Simulation summary

r2SCAN meta-GGA gives a neutral vacant K site in TiKF$_2$Cl$_2$ (P4/mmm) (24-atom simulation cell) a mean outward shift of the defect site's first shell of neighbours of 0.096 Å and a largest shift of a host atom of 0.097 Å.
HSE06 hybrid DFT gives Pb substituting for Si in K2NiF4-type C2S (1/5 substitution) a lattice constant a of 3.692 Å, a lattice constant c of 11.69 Å, a mean distance from the doped site to its 6 nearest neighbours of 2.054 Å and a change in volume per atom of 7.744 %.